First-principles data

According to PBEsol+SOC, magnetite (Fe$_{3}$O$_{4}$) has a mean density of states in a window of roughly ±0.4 eV centred on E$_{F}$ of 1.092 states/eV per atom, a largest atomic spin magnetic moment of 3.752 μB and a maximum absolute local orbital moment of 0.057 μB. In the lab, Fe3O4 (Fd-3m) shows an ordered moment of 3.6 μB (single crystal, for Fe, 298 K, B (octahedral) site, possibly 1.2% Ti, room temperature uncertain). According to SevenNet-l3i5 (machine-learned potential), the (0001) Sc$_{4}$IrNi$_{2}$ surface in R$\bar{3}$m (14.4 Å film) has a surface formation energy of 0.56 J/m^2. At the DFT-PBEsol level, the (111) Sc$_{6}$In$_{2}$O surface in Fm$\bar{3}$m (5.1 Å film) shows a computed band gap of 0.00 eV. At the PET-OMAD-S (machine-learned potential) level, CuIn$_{2}$Sb$_{2}$ in P2$_{1}$/c shows a formation enthalpy of 0.02 eV/atom. At the r2SCAN+D3(BJ) level, a sheet of HfTeSe4 in C2/m (1 layer) shows a mean nearest-neighbour distance of 2.701 angstrom, a thickness t measured between outermost atomic centres of 3.188 angstrom, an a-axis length of 3.841 angstrom and a unit-cell parameter b of 6.789 angstrom. At the DFT-HSE06 level, the (100) surface of Y2ScInN4 in Pmm2 (11.9 Å film) shows an ionization potential of 3.92 eV. At the optB86b-vdW level, Ti$_{3}$Sn in Pm$\bar{3}$m shows a mean density of states in a window of roughly ±0.4 eV centred on E$_{F}$ of 1.526 states/eV per atom. According to DFT-HSE06, a neutral Tl vacancy (site 2 of 2) in NaTl3Br4 in Cmmm (32-atom cell) has a computed energy gap between occupied and unoccupied states of 0.000 eV.